Simulation summary

When CH3N(C)CH/Ni(111) is calculated with r2SCAN+rVV10//rev-vdW-DF2 (remark: the same calculation in rev-vdW-DF2 missed its lab check), the formation energy w.r.t. CH4(g) + NH3(g) + H2(g) is 4.60 eV.
When an isolated pair of neutral Ni and Rh atoms (lowest electronic state found, relative to the separate atoms) is calculated with scalar-relativistic LDA (remark: not checked against measurements), the pair interaction energy at an interatomic distance of 0.7 Å is 554.1 eV, the pair interaction energy at an interatomic distance of 0.8 Å is 316.2 eV, the pair interaction energy at an interatomic distance of 0.9 Å is 187.5 eV, the pair interaction energy at an interatomic distance of 1 Å is 112.9 eV, the pair interaction energy at an interatomic distance of 1.1 Å is 67.44 eV and the pair interaction energy at an interatomic distance of 1.2 Å is 39.39 eV.
When the band of the antisymmetric Mo-O stretch of O bonded to Mo (one mode per cell) at the reacting site after the step Si-H* + MoO2Cl2 → Si-MoO2Cl* + HCl on Si(111) with a full monolayer of H in on-top sites (computational cell 1.2 nm² in area) is calculated with rev-vdW-DF2 (remark: not checked against measurements; the product may have lower forms), the IR intensity per cell with the field normal to the surface is 0.0 km/mol.
We ran transition-state theory on r2SCAN-D4//ωB97M-V on the gas-phase reaction Sc(iPr-amd)3 + H2O → Sc(OH)(iPr-amd)2 + HiPr-amd (iPr-amd: N,N'-diisopropylacetamidinato) (remark: not checked against measurements; the saddle lies below the separated products; the reactants first form a complex; the barrier from the reactants' complex may be much higher) and found that its log10 of the pseudo-first-order rate coefficient (s⁻¹) at 200 °C under 100 Pa of the co-reactant is 3.3, its log10 of the pseudo-first-order rate coefficient (s⁻¹) at 300 °C under 100 Pa of the co-reactant is 3.0 and its log10 of the pseudo-first-order rate coefficient (s⁻¹) at 400 °C under 100 Pa of the co-reactant is 2.7.
When P42/nmc-phase ZrO2 whose cation sites are 6.25% Gd and whose O sites are 1.56% vacant, the vacancies compensating the dopant (in-plane cell vectors of the polar phase's (001) plane scaled by +3% biaxial strain, own orientation of lowest energy, one special quasi-random Zr30Gd2O63 cell) is calculated with r2SCAN+rVV10 (remark: the tetragonal cell is distorted, and is tetragonal only on average), the mass per unit volume is 5.835 g/cm3 and the effective IR-active phonon frequency is 258 cm-1.
When amorphous indium gallium zinc oxide (In:Ga:Zn = 2:3:1 in atomic ratio) with interstitial oxygen (charge -2, as an oxide ion, with O bonded to Ga at 1.86 Å, Ga at 1.97 Å, Ga at 2.26 Å, In at 2.34 Å) is calculated with DFT (r2SCAN) (remark: a learned potential made the glass), the maximum harmonic wavenumber ν̃_max of the defect atoms, host held fixed is 616 cm-1 and the net atomic charge of that O from Bader analysis is -1.32 e.
We ran PBE0-D3(BJ)//ωB97X-D3(BJ) on the gas-phase dissociative electron attachment e⁻ + SeOF2 → SeOF⁻ + F (remark: not checked against measurements) and found that its thermochemical reaction threshold ΔE(0 K) is 1.94 eV.
When Ge in place of one Si atom in the top plane of the Co/Si-terminated CoSi(100) surface is calculated with rev-vdW-DF2 (remark: this method missed its lab check on pure metals; the clean slab may be magnetic), the energy to replace one silicon atom with germanium using the elemental solids as reservoirs is 0.19 eV.
We ran HSE06+rVV10 on r2SCAN+rVV10 geometries on Cu single atom on a free-standing 1H-MoTe2 monolayer with a single O-for-Te substitution in the top Te layer (at its adsorption site for approach from above, sheet supercell of 63 atoms) and found that its energy of the highest occupied state referenced to the atom-side vacuum level is -4.68 eV and its LUMO energy referenced to vacuum at the atom-bearing face is -3.77 eV.
When the gas-phase ion-pair dissociation e⁻ + SiH(OSiH3) → Si(OSiH3)⁺ + H⁻ + e⁻ is calculated with ωB97M-V//ωB97X-D3(BJ) (remark: not checked against measurements), the thermochemical reaction threshold ΔE(0 K) is 8.48 eV.
When the ring cleavage of cyclo[CH2CHCHCHCHCH]* to give CH2CHCHCHCHCH* on the (111) facet of Cu is calculated with RPBE//rev-vdW-DF2, the reaction barrier measured from the adsorbed reactant is 1.89 eV.
We ran r2SCAN+rVV10 on HF adsorbed on fluorinated anatase TiO2(001), with 4.7 terminal F per nm² (coverage 0.78 per nm², intact) (remark: the real surface's reconstruction is left out) and found that its minimum F-Ti distance between adsorbate F and surface Ti is 2.11 angstrom, its shortest H-bond donated by the adsorbate (F–H···F, H···acceptor distance) is 1.50 angstrom and its largest Δr(F–H) upon adsorption is 0.071 angstrom.
We ran transition-state theory with Eckart tunneling on r2SCAN-D4//ωB97X-D3(BJ) on the vapor-phase reaction of allyl(cyclopentadienyl)nickel with Si2H6 yielding cyclopentadienylnickel hydride and CH2CHCH2SiH2SiH3 (remark: not checked against measurements; part of the path wasn't followed, so the barrier may be higher; needs a change of spin, so may be far slower) and found that its log10 of the high-pressure-limit rate constant (cm³ molecule⁻¹ s⁻¹) for the singlet pathway at 100 °C is -28.4, its log10 of the high-pressure-limit rate constant (cm³ molecule⁻¹ s⁻¹) for the singlet pathway at 200 °C is -25.4, its log10 of the high-pressure-limit rate constant (cm³ molecule⁻¹ s⁻¹) for the singlet pathway at 300 °C is -23.5 and its log10 of the high-pressure-limit rate constant (cm³ molecule⁻¹ s⁻¹) for the singlet pathway at 400 °C is -22.1.
When near-interfacial V_O in a stack of nitrided SiO2 on the polar basal planes of 4H-SiC (interface 1: nitrided SiO2/4H-SiC(0001), Si face, depth into amorphous SiO2: 0.9 Å, site coordination: 2 Si) is calculated with hybrid DFT (HSE06) (remark: one site in one model; a metastable level; this method missed its lab check), the E_t − E_v (+2/+1), 4H-SiC is 0.46 eV, the E_CBM − ε(+2/+1) in 4H-SiC is 2.68 eV, the ε(+2/+1) − E_VBM, a-SiO2 is 3.01 eV, the thermodynamic transition level (+2/+1), energy below the conduction band minimum of amorphous SiO2 is 4.46 eV, the E_t − E_v (+1/0), 4H-SiC is 0.03 eV and the E_CBM − ε(+1/0) in 4H-SiC is 3.10 eV.
When bis(cyclopentadienyl)ruthenium adsorbed on a full inhibitor layer of butylphosphonic acid (bound by BuPO3H2 → PC4H10O3* + ½ H2; 5.6 per nm²) on clean (100)-oriented TiN surface (1.78 nm² of surface per supercell) is calculated with transition-state theory on r2SCAN+rVV10 (remark: not checked against measurements; its electronic state is in doubt; with estimated vibrations), the log10(k_des/s⁻¹) for molecular desorption at 150 °C is 12.3.
We ran rev-vdW-DF2//r2SCAN+rVV10 on the reaction [C4H10O3P]H* + Hf(NMe2)4 → [C4H10O3P]Hf(NMe2)3* + HNMe2 (Hf(NMe2)4 = tetrakis(dimethylamido)hafnium) at a full inhibitor layer of butylphosphonic acid (bound by BuPO3H2 + OH* → PC4H10O3* + H2O; 4.5 per nm²) on hydroxylated monoclinic ZrO2(-111), with 4.5 bridging OH per nm² (1.33 nm² cell) (remark: not checked against measurements; an unconfirmed saddle; the reference layer relaxed to a lower form) and found that its saddle-point energy relative to the isolated reactants is -0.17 eV and its ΔE‡ (from the adsorbed state) is 0.46 eV.
We ran r2SCAN-D4/SMD//B3LYP-D4 with no outer waters on coordination of the C5H7O2⁻ anion to [Au(H2O)2]⁺ in water to yield neutral [Au(C5H7O2)(H2O)] and release one H2O (ligand, in any protonation state: acetylacetonate) (remark: the same calculation in ωB97M-V/SMD missed its lab check; the method's mean absolute error on like measurements is 8.8 log units) and found that its log10 of the complex formation constant at 25 °C is 20.0.
We ran r2SCAN+rVV10 on non-polar orthorhombic (Pbcn) HfO2 with Ga on 12.5% of the cation sites and Ta on 12.5% of the cation sites (stress-free, one quasi-random Hf24Ga4Ta4O64 cell) and found that its average QTAIM atomic charge of Ga is 2.04 e, its average QTAIM atomic charge of Hf is 2.74 e, its average QTAIM atomic charge of Ta is 3.05 e and its average QTAIM atomic charge of O is -1.34 e.
We ran r2SCAN+rVV10 on Ba-doped monoclinic ZrO2 (P21/c) with Ba on 9.38% of cation sites and charge-compensating vacancies on 4.69% of O sites (unstressed, disorder represented by a single Zr29Ba3O61 quasirandom cell) and found that its ⟨ε^S⟩, static relative permittivity is 20.5, its lowest principal static dielectric constant at constant strain is 17.2, its intermediate principal static dielectric constant (strain-clamped) is 22.0 and its highest principal component of the static clamped-strain permittivity is 22.5.
When the gas-phase dissociative electron attachment e⁻ + CH2NMe2 → NMe2⁻ + CH2 (parent molecule: dimethylaminomethyl radical) is calculated with r2SCAN-D4//ωB97X-D3(BJ) (remark: not checked against measurements), the thermochemical reaction threshold ΔE(0 K) is 3.42 eV.
We ran RPBE//rev-vdW-DF2 on Pt(cyclo[CCHCHCHCH])(CH3)3 adsorbed on Si-terminated PtSi(011) (axes b < a < c) (remark: the same calculation in rev-vdW-DF2 missed its lab check) and found that its formation energy, ΔE_form, using solid Pt, CH4 gas and H2 gas as references is 9.84 eV.
When missing oxygen atom in amorphous Ga-Zn oxide with an Ga-to-Zn atomic ratio of 2:1 (simulation cell of 168 atoms, sample ID 6) is calculated with DFT (r2SCAN) (remark: a learned potential made the glass; not checked against measurements), the long-range E_m from the lowest-energy site in the +2 charge state is 1.14 eV.
We ran r2SCAN ΔSCF on a Zn atom (neighbours O at 1.94, 1.96 and 2.07 Å; H at 1.62 Å; nearest metal Ga at 2.85 Å; 1.62 Å from the defect) at interstitial H (charge -1; as H on metal; nearest metals Zn at 1.6 Å, Ga at 1.8 Å, Ga at 2.7 Å, In at 3.1 Å and Ga at 3.3 Å) in amorphous InGaZnO4 (remark: not checked against measurements; a learned potential made the glass; usually not the lowest form at this charge; without the cell's charged background, about 0.2 eV higher per unit of positive charge) and found that its Zn 2p core-level binding energy shift relative to the Zn average in the defect-free film is 0.19 eV.
We ran rev-vdW-DF2 on BuSH adsorbed on bare Rh(111) (adsorbed as the whole molecule, 1.01 per square nanometre) (remark: at best metastable, as a reacted form is lower in r2SCAN+rVV10) and found that its minimum S-Rh distance between adsorbate S and surface Rh is 2.26 angstrom.
We ran transition-state theory on optB88-vdW//r2SCAN+rVV10 (no better than guessing on published processes) on the initial uptake of bis(ethylcyclopentadienyl)ruthenium after the inhibitor 3-hexyne (100 Pa; a full layer wherever it stays) on clean Ru(0001) vs. methylated amorphous SiO2 as a proxy for SiOCH, with Si-CH3 and OH densities of 2.8 and 1.4 nm⁻² (precursor gas at 10 Pa) (remark: r2SCAN+rVV10 missed its lab check on sticking probabilities; first steps on ideal surfaces, not a film's selectivity; one patch of a glass that a learned potential made; the slab may have a lower form; this approach missed its lab check on selectivity; uptake on Ru(0001) is rough; uptake on SiOCH may be too high) and found that its log10 of the Ru(0001)/SiOCH uptake rate ratio at 250 °C is -0.3 and its log10 of the Ru(0001)/SiOCH uptake rate ratio at 350 °C is -1.1.
When gaseous IrOCl4 (name: tetrachlorooxoiridium) is calculated with B2GP-PLYP-D3(BJ)//ωB97X-D3(BJ) (remark: not checked against measurements), the IE_ad (rearranged cation structure) is 10.02 eV, the vertical EA is 4.06 eV, the adiabatic EA is 4.59 eV and the anion vertical detachment energy is 4.59 eV.
When substitutional Bi (Ir site) at the 1/2⟨110⟩ dislocation of edge character in Ir (Fm-3m) (slip vector 1/2⟨110⟩ on (111), line sense along ⟨112⟩, one defect per 9.4 Å of dislocation length) is calculated with DFT (PBEsol), the d_NN(Bi) at the dislocation core is 2.72 angstrom, the Löwdin Q(Bi), core site is 0.02 e, the core-centre distance of the minimum-energy site is 2.1 angstrom and the excess Voronoi volume of its most stable site in the clean dislocation core is 6.9 %.
When an isolated system of one neutral iron atom and one neutral thallium atom (lowest state identified, spin-unrestricted SCF) is calculated with scalar-relativistic Hartree-Fock (remark: unlike r2SCAN's), the twice the total spin projection (2S_z) at 1.3 Å is 7, the twice the total spin projection (2S_z) at 1.4 Å is 7, the twice the total spin projection (2S_z) at 1.5 Å is 7, the twice the total spin projection (2S_z) at 1.6 Å is 7, the twice the total spin projection (2S_z) at 1.8 Å is 7 and the twice the total spin projection (2S_z) at 2 Å is 7.
When the reaction cyclo[CH2CH2CH2CHCH]* → cyclo[CH2CH2CHCHCH]* + H* on N-terminated ε-TaN(10-11) is calculated with harmonic transition-state theory on optB88-vdW//rev-vdW-DF2 (remark: the same calculation in rev-vdW-DF2 missed its lab check on barriers), the log10 k_fwd (s⁻¹) at 200 °C is 7.1, the log10 k_fwd (s⁻¹) at 300 °C is 8.1, the log10 k_fwd (s⁻¹) at 400 °C is 8.9, the log10 of the reverse reaction rate per site in s⁻¹ at unit coverages and 300 °C is 2.3 and the log10 of the reactive sticking coefficient at 300 °C is 0.0.
We ran r2SCAN+rVV10 on GaMe3 adsorbed on fluorinated α-Al2O3(0001), with 15.3 bridging F per nm² (adsorbed as the whole molecule, 0.73 per square nanometre) (remark: not checked against measurements) and found that its energy of adsorption, negative when adsorption is favorable is -0.40 eV.
We ran RPBE//rev-vdW-DF2 on NHNH/Mo(321) (remark: the same calculation in rev-vdW-DF2 missed its lab check) and found that its E_ad (negative = bound) is -2.68 eV and its reaction energy of formation from gaseous NH3 and gaseous H2 is 0.58 eV.
When an O vacancy with added 2 H near the interface of amorphous HfO2 on amorphous In2O3 (1.0 Å into the amorphous HfO2 from interface 1) is calculated with HISS (remark: one site in one model; a lower structure may be missing; the passivant doesn't stay bonded at the defect; not checked against measurements), the passivation energy with respect to molecular H2 for E_F at midgap of amorphous In2O3 (exothermic < 0) is -4.06 eV.